Simulation summary

[PBEsol] rhombohedral Mg3ZnSTe3 [R3m]: static dielectric constant = 8.8
[PBEsol] Al2SSe2 [Cc], +2% biaxial strain in the (010) plane: static dielectric constant = 9.3
[PBEsol] KNaZnS2 [C2/c]: static dielectric constant = 11.4
[PBEsol] trigonal Li2Nb2Se3S [P3m1] (remark: doubtful): static dielectric constant = 16.0
[PBEsol] Ca4AsSeSCl [I-4m2], -1% uniaxial strain along [100] (remark: doubtful): static dielectric constant = 13.1
[PBEsol] trigonal CaSnF6 [P312]: static dielectric constant = 5.6
[r2SCAN+D3(BJ)-ATM] RbMgCl3 [Pm-3m]: static dielectric constant = 8.1
[PBEsol] Cs2Na2CdP2 [R-3m] (remark: doubtful): static dielectric constant = 9.3